{"compound": "stillwellite-type barium borophosphate", "system": "N_O defect, 6c position, (x, y, z) = (0.14, 0.32, 0.96)", "method": "DFT-HSE06", "E(0/-) - E_VBM [eV]": 2.27, "E_CBM - E(0/-) [eV]": 5.26}
{"compound": "chalcopyrite silver gallium telluride", "system": "V_Ag defect", "method": "DFT-HSE06", "E(0/-) - E_VBM [eV]": 0.03, "E_CBM - E(0/-) [eV]": 1.24}